Calculated properties

CCSD(T)//ωB97X-D3(BJ) predicts that the gas-phase dissociative electron attachment e⁻ + SiEt3Cl → SiEt2Cl⁻ + C2H5 (remark: not checked against measurements) has a thermochemical onset at 0 K of 2.17 eV.
RPBE//r²SCAN+rVV10 predicts that the reaction O-H* + Pd(acac)2 → O-Pd(acac)* + Hacac (first ligand exchange) on (101)-oriented alpha-cristobalite SiO2 with a silanol number of 4.9 OH/nm2 (all single silanols) (simulation box cross-sectional area: 1.63 nm2) (remark: r2SCAN+rVV10 missed its lab check on barriers) has a reaction barrier with respect to the adsorbed initial state of 1.06 eV, a TS energy relative to isolated reactants of 1.22 eV and an activation barrier for the reverse reaction, starting from the adsorbed products of 0.21 eV.